1. CaHg2Cl6 (P-1): HSE computed minimum direct band gap 3.99 eV, bandgap calculated with spin–orbit coupling (SOC) 3.97 eV, computed SOC-corrected minimum direct gap 3.97 eV
2. Sc4GeTe3 (I4/mmm): r²SCAN imaginary part of the interband dielectric function at 0.5 eV 15, imaginary part of the interband dielectric function at 0.75 eV 11, imaginary part of the interband dielectric function at 1 eV 6.6, imaginary part of the interband dielectric function at 1.25 eV 7.0, imaginary part of the interband dielectric function at 1.5 eV 8.1, imaginary part of the interband dielectric function at 2 eV 9.4
3. BaPt2Cu (R-3m): r²SCAN Ba 5d partial density of states at the Fermi level per eV per Ba atom 0.22, Pt 5d partial density of states at the Fermi level per eV per Pt atom 0.60, Cu 3d partial density of states at the Fermi level per eV per Cu atom 0.23
4. C4H5CoN9 (P2_1/c): r²SCAN+rVV10 44 component of the elastic stiffness tensor in Voigt notation 13.7 GPa, 55 component of the elastic stiffness tensor in Voigt notation 10.8 GPa, 66 component of the elastic stiffness tensor in Voigt notation 17.7 GPa, 15 component of the elastic stiffness tensor in Voigt notation -8.9 GPa, 25 component of the elastic stiffness tensor in Voigt notation -7.9 GPa, 35 component of the elastic stiffness tensor in Voigt notation -6.3 GPa
5. ScZrSb2 (R-3m): r²SCAN+rVV10 dNN(Sc–Sb) 2.91 angstrom, dNN(Zr–Sb) 2.93 angstrom
6. La3AgZn8 (R3m): r²SCAN Drude plasma frequency 3.11 eV, √⟨v_F²⟩ 4.02 ×10⁵ m/s, product of resistivity and mean free path 22.0 ×10⁻¹⁶ Ω m², ωp,min 2.91 eV, largest intraband plasma frequency 3.20 eV, product of bulk resistivity and mean free path (ρ0λ) along the optimal axis 20.7 ×10⁻¹⁶ Ω m²
7. Cs2IrAgH6 (P-3m1): r²SCAN Cs-site Vzz 8.44 ×10²¹ V/m², ηQ(Cs) 0.00, magnitude of CQ(Cs) 0.700 MHz, highest Cs NQR frequency 0.150 MHz, Ag-site Vzz -22.9 ×10²¹ V/m², ηQ(Ag) 0.00
8. SrZrF6 (Fm-3m): r²SCAN density ρ 2.79 g/cm^3
9. CsK3ZnBi2 (P6_3/mmc): r²SCAN+rVV10 ab-plane effective electron mass 0.21 m_e, effective electron mass in the c direction 0.15 m_e
10. CsDyVBr6 (P312): r²SCAN+U+rVV10 ab-plane effective electron mass 6.5 m_e, effective electron mass in the c direction 12 m_e
11. Sc4HfRu (P4/mmm): r²SCAN intensity reflection coefficient at 450 nm 46 %, intensity reflection coefficient at 550 nm 44 %, intensity reflection coefficient at 633 nm 51 %, intensity reflection coefficient at 650 nm 52 %
12. Zr8NiCu3 (P4/mmm): r²SCAN average net Bader charge per Ni atom -1.43 e, average net Bader charge per Cu atom -1.24 e
13. NbCrSi4 (C2/m): r²SCAN D(EF) 0.33 per eV per atom
14. Na3AlV2O8 (P-3m1): r²SCAN magnitude of CQ(V) 5.92 MHz, highest V NQR frequency 1.27 MHz
15. C3H3O3N3 (C2/c): HSE computed minimum direct band gap 6.55 eV, bandgap calculated with spin–orbit coupling (SOC) 6.55 eV
16. VCoRuAl (F-43m): r²SCAN D(EF) 0.50 per eV per atom
17. CsSb2Br7 (P-1): r²SCAN+rVV10 E_hull 0.0 meV per atom, atomisation energy per atom 2.66 eV/atom, density ρ 4.41 g/cm^3, E_form (SOC) -0.977 eV/atom
18. CaAg2Al2 (P4/nmm): r²SCAN 11 component of the elastic stiffness tensor in Voigt notation 90.6 GPa, 12 component of the elastic stiffness tensor in Voigt notation 47.4 GPa, 13 component of the elastic stiffness tensor in Voigt notation 66.3 GPa, 33 component of the elastic stiffness tensor in Voigt notation 91.8 GPa, 44 component of the elastic stiffness tensor in Voigt notation 29.0 GPa, 66 component of the elastic stiffness tensor in Voigt notation 27.9 GPa
19. RbTbSeS (R3m): r²SCAN+rVV10 ΔEf -2.1 eV/atom
20. CsAgThSe3 (Cmcm): r²SCAN+rVV10 shifted to the HSE06 gap long-wavelength refractive index 2.41, electronic dielectric constant 5.82, n at 589 nm 2.58, optical anisotropy Δn in the long-wavelength limit 0.179, birefringence Δn at 589 nm 0.242, Abbe's number 10
21. Ba2Sn2S5 (C2/m): r²SCAN+rVV10 Ba-site Vzz 7.24 ×10²¹ V/m², ηQ(Ba) 0.71, magnitude of CQ(Ba) 41.3 MHz, highest Ba NQR frequency 22.3 MHz, Sn-site Vzz -18.7 ×10²¹ V/m², ηQ(Sn) 0.48
22. Ti2FeCu (Fm-3m): r²SCAN volume 14 Å³/atom
23. K2ThPuTe4 (P2/m): r²SCAN+rVV10 magnitude of the Pu spin magnetic moment with spin-orbit coupling 5.11 μ_B
24. Ca2Pt2Cu (Immm): r²SCAN D(EF) 0.33 per eV per atom